First-principles data

Formula, Symmetry, Theory, Formation energy per atom [eV atom⁻¹]
Ni2AsTe, "P-6m2, No. 187", DFT (r2SCAN), -0.19
Sc6ZnP2S3, C2/m, DFT (r2SCAN), -1.67